DFT results

Formula; System; Method; Remark; Result
interstitial O in amorphous In-Ga-Zn oxide (In:Ga:Zn = 1:2:1); at a site where it rests at charge 0 as a peroxide ion, with O bonded to Ga at 1.91 Å, Zn at 1.94 Å, and O bonded to Ga at 1.87 Å; r2SCAN; "a learned potential made the glass; not checked against measurements, and a related check on crystals missed; the RPA puts such levels lower in energy; one site in one model"; (0/-2) CTL below the CBM 0.97 eV
low-density amorphous InGaZnO4 (5.53 g/cm³) with one O atom replaced by N; mean value over the sites; HSE06 (relaxed in HSE06); "a learned potential made the glass; not checked against measurements, and a related check on crystals missed; the RPA puts such levels lower in energy"; (+1/-1) CTL below the CBM 0.90 eV
single N-for-O substitution in an amorphous oxide with cation composition In:Ga:Zn = 1:1:2; O site originally coordinated by Zn (1.97 Å) and three In (2.12, 2.17 and 2.30 Å); HSE06 (relaxed in HSE06); "a learned potential made the glass; not checked against measurements, and a related check on crystals missed; the RPA puts such levels lower in energy; one site in one model"; (+1/-1) CTL below the CBM 1.00 eV
O_i in a-In-Ga-O (In:Ga = 1:5); at a site where it rests at charge 0 as a peroxide ion, with O bonded to Ga at 1.96 Å, Ga at 1.98 Å, and O bonded to In at 2.06 Å, In at 2.26 Å; DD-PBE0; "a learned potential made the glass; not checked against measurements, and a related check on crystals missed; one site in one model"; "(0/-2) CTL below the CBM 1.92 eV; (0/-2) CTL above the VBM 2.30 eV"
O_i in a-In-Ga-O (In:Ga = 2:1); site of a peroxide dumbbell at defect charge 0, one O lying 2.07 Å from Ga and 2.31 and 2.55 Å from two In, its partner 2.14 and 2.19 Å from two In; DD-PBE0; "a learned potential made the glass; not checked against measurements, and a related check on crystals missed; a single hole may be bound too weakly; one site in one model"; "(0/-1) CTL below the CBM 0.44 eV; (-1/-2) CTL below the CBM 1.60 eV; (0/-1) CTL above the VBM 2.78 eV; (-1/-2) CTL above the VBM 1.62 eV"
C_B next to an adsorbed H atom in freestanding single-layer h-BN; -; dielectric-dependent range-separated hybrid r2SCAN; "the same atoms are lower as another defect; the conduction band edge is a weakly bound state; such values missed their lab check"; (+2/0) CTL below the CBM 7.06 eV
F_O defect in amorphous Ga2O3; O site, d(Ga–O) = 1.86, 1.89, 1.96 Å in the defect-free cell; DD-PBE0; "a learned potential made the glass; not checked against measurements; one site in one model; includes a lasting rearrangement of the glass"; (+1/-1) CTL below the CBM 0.42 eV
an interstitial O2 molecule in amorphous In-Ga-Zn oxide (In:Ga:Zn = 10:1:1); at a site beside a void where it rests at charge 0 as a triplet O2 molecule, with O bonded to no metal, and O bonded to no metal; HSE06; "a learned potential made the glass; not checked against measurements, and a related check on crystals missed; one site in one model; includes a lasting rearrangement of the glass"; "(0/-2) CTL below the CBM 0.15 eV; (-1/-2) CTL below the CBM -0.03 eV"
O_i in a-In-Ga-Zn-O (In:Ga:Zn = 1:4:1); at a site where it rests at charge 0 as a peroxide ion, with O bonded to Ga at 1.89 Å, In at 2.11 Å, and O bonded to Ga at 1.94 Å, Zn at 2.10 Å; HSE06; "a learned potential made the glass; not checked against measurements, and a related check on crystals missed; the RPA puts such levels lower in energy; one site in one model"; (0/-2) CTL below the CBM 1.32 eV
O_i in a-In-Ga-O (In:Ga = 1:1); at a site where it rests at charge 0 as a peroxide ion, with O bonded to Ga at 1.92 Å, Ga at 2.08 Å, In at 2.56 Å, and O bonded to Ga at 2.07 Å, In at 2.12 Å; r2SCAN; "a learned potential made the glass; not checked against measurements, and a related check on crystals missed; a single hole may be bound too weakly; one site in one model"; "(0/-1) CTL below the CBM 0.55 eV; (-1/-2) CTL below the CBM 0.61 eV; (0/-1) CTL above the VBM 1.25 eV; (-1/-2) CTL above the VBM 1.19 eV"
an interstitial O2 molecule in amorphous In-Ga-Zn oxide (In:Ga:Zn = 2:1:3); at a site beside a void where it rests at charge 0 as a triplet O2 molecule, with O bonded to Zn at 2.15 Å, and O bonded to no metal; HSE06; "a learned potential made the glass; not checked against measurements, and a related check on crystals missed; one site in one model"; "(0/-2) CTL below the CBM 0.34 eV; (0/-1) CTL below the CBM 0.70 eV; (-1/-2) CTL below the CBM -0.02 eV"
interstitial O2 in an amorphous In–Ga–Zn oxide with atomic ratio In:Ga:Zn = 5:1:6; at a site beside a void where it rests at charge 0 as a triplet O2 molecule, with O bonded to Zn at 2.33 Å, and O bonded to In at 2.56 Å; HISS; "a learned potential made the glass; not checked against measurements, and a related check on crystals missed; one site in one model"; (0/-2) CTL below the CBM 1.02 eV
O_i in a-In-Ga-Zn-O (In:Ga:Zn = 5:1:3); at a site where it rests at charge 0 as a peroxide ion, with O bonded to Ga at 1.92 Å, In at 2.46 Å, In at 2.61 Å, and O bonded to Zn at 2.11 Å, In at 2.15 Å; r2SCAN; "a learned potential made the glass; not checked against measurements, and a related check on crystals missed; the RPA puts such levels lower in energy; one site in one model"; (0/-2) CTL below the CBM 0.67 eV
single N-for-O substitution in an amorphous oxide with cation composition In:Ga:Zn = 3:2:1; oxygen position formerly bound to gallium (1.82 Å), zinc (1.88 Å) and indium (2.14 Å); HISS; "a learned potential made the glass; not checked against measurements, and a related check on crystals missed; one site in one model"; "(+1/-1) CTL below the CBM 0.26 eV; (+1/-1) CTL above the VBM 3.12 eV"
one N atom replacing one O atom in amorphous In-Zn oxide (In:Zn atomic ratio 1:1); where the removed O had bonds to Zn (1.95 and 2.08 Å) and In (2.07 and 2.14 Å); HSE06 (relaxed in HSE06); "a learned potential made the glass; not checked against measurements, and a related check on crystals missed; the RPA puts such levels lower in energy; one site in one model"; (+1/-1) CTL below the CBM 0.96 eV
O_i in a-In-Zn-O (In:Zn = 1:2); at a site where it rests at charge 0 as a peroxide ion, with O bonded to Zn at 2.00 Å, Zn at 2.07 Å, In at 2.24 Å, and O bonded to In at 2.19 Å, In at 2.51 Å; HSE06; "a learned potential made the glass; not checked against measurements, and a related check on crystals missed; a single hole may be bound too weakly; one site in one model; a lower form of another sort isn't counted"; "(0/-1) CTL below the CBM 0.01 eV; (-1/-2) CTL below the CBM 1.48 eV; (0/-1) CTL above the VBM 2.13 eV; (-1/-2) CTL above the VBM 0.66 eV"
one N atom replacing one O atom in amorphous In-Ga oxide (In:Ga atomic ratio 1:2); O site originally coordinated by Ga (1.78 Å) and two In (2.05 and 2.12 Å); HSE06; "a learned potential made the glass; not checked against measurements, and a related check on crystals missed; a single hole may be bound too weakly; one site in one model"; "(0/-1) CTL below the CBM 0.40 eV; (0/-1) CTL above the VBM 2.41 eV"
H_i in a-In-Ga-Zn-O (In:Ga:Zn = 1:3:2); 168-atom model no. 6; HISS; "a learned potential made the glass; not checked against measurements"; "Ec − E(+1/-1) between the ground-state sites of the two charge states (q = -1: hydride only) -0.15 eV; depth of the thermodynamic transition level ε(+1/-1) below the CBM, using the most stable site for each charge 0.03 eV"
an interstitial O2 molecule in amorphous In-Ga-Zn oxide (In:Ga:Zn = 1:3:6); at a site beside a void where it rests at charge 0 as a triplet O2 molecule, with O bonded to Zn at 2.32 Å, and O bonded to no metal; HISS; "a learned potential made the glass; not checked against measurements, and a related check on crystals missed; one site in one model; includes a lasting rearrangement of the glass"; "(0/-2) CTL below the CBM 1.41 eV; (-1/-2) CTL below the CBM 1.12 eV"
N on O's site in amorphous In-Zn oxide (In:Zn = 1:3); at an O site originally bonded to Zn at 1.92 Å, Zn at 1.96 Å, Zn at 1.99 Å, Zn at 2.02 Å; HISS; "a learned potential made the glass; not checked against measurements, and a related check on crystals missed; a single hole may be bound too weakly; one site in one model"; "(+1/0) CTL below the CBM 0.59 eV; (0/-1) CTL below the CBM 0.55 eV; (+1/0) CTL above the VBM 2.37 eV; (0/-1) CTL above the VBM 2.41 eV"
one N atom replacing one O atom in amorphous In-Ga oxide (In:Ga atomic ratio 3:1); O site originally coordinated by Ga (1.97 Å) and three In (2.12, 2.19 and 2.32 Å); HISS; "a learned potential made the glass; not checked against measurements, and a related check on crystals missed; a single hole may be bound too weakly; one site in one model"; "(+1/0) CTL below the CBM 0.89 eV; (0/-1) CTL below the CBM 0.66 eV; (+1/0) CTL above the VBM 2.39 eV; (0/-1) CTL above the VBM 2.62 eV"
single N-for-O substitution in an amorphous oxide with cation composition In:Ga:Zn = 3:1:1; in place of an O atom that was bonded to two Zn (2.00, 2.06 Å) and two In (2.12, 2.21 Å); HSE06 (relaxed in HSE06); "a learned potential made the glass; not checked against measurements, and a related check on crystals missed; the RPA puts such levels lower in energy; one site in one model"; (+1/-1) CTL below the CBM 0.59 eV
N_O defect in amorphous In2O3; O site originally coordinated by four In atoms at 2.12, 2.13, 2.26 and 2.36 Å; r2SCAN; "a learned potential made the glass; not checked against measurements, and a related check on crystals missed; the RPA puts such levels lower in energy; one site in one model"; (+1/-1) CTL below the CBM 0.31 eV
interstitial O2 in an amorphous In–Ga–Zn oxide with atomic ratio In:Ga:Zn = 2:1:2; site: beside a void, form at q = 0: triplet O2, metal bonds: none on the first O, Zn at 2.44 Å on the second O; r2SCAN; "a learned potential made the glass; not checked against measurements, and a related check on crystals missed; one site in one model; in a larger cell the conduction band may take its electrons; includes a lasting rearrangement of the glass"; (0/-2) CTL below the CBM 0.18 eV
one F atom replacing one O atom in amorphous In-Zn oxide (In:Zn atomic ratio 2:1); in place of an O atom that was bonded to two Zn (2.07, 2.10 Å) and two In (2.17, 2.32 Å); HSE06 (relaxed in HSE06); "a learned potential made the glass; not checked against measurements; one site in one model; includes a lasting rearrangement of the glass"; (+1/-1) CTL below the CBM -1.49 eV
single N-for-O substitution in an amorphous oxide with cation composition In:Ga:Zn = 2:3:1; mean value over the sites; r2SCAN; "a learned potential made the glass; not checked against measurements, and a related check on crystals missed; the RPA puts such levels lower in energy"; (+1/-1) CTL below the CBM 0.84 eV
H_i in a-In-Zn-O (In:Zn = 5:1); 174-atom model no. 5; HSE06; "a learned potential made the glass; not checked against measurements; the RPA puts such levels lower in energy"; "Ec − E(+1/-1) between the ground-state sites of the two charge states (q = -1: hydride only) -1.28 eV; depth of the thermodynamic transition level ε(+1/-1) below the CBM, using the most stable site for each charge -0.77 eV"
single F-for-O substitution in an amorphous oxide with cation composition In:Ga:Zn = 2:2:1; O site, d(In–O) = 2.05, 2.13, 2.16 Å in the defect-free cell; DD-PBE0; "a learned potential made the glass; not checked against measurements; one site in one model"; (+1/-1) CTL below the CBM 0.11 eV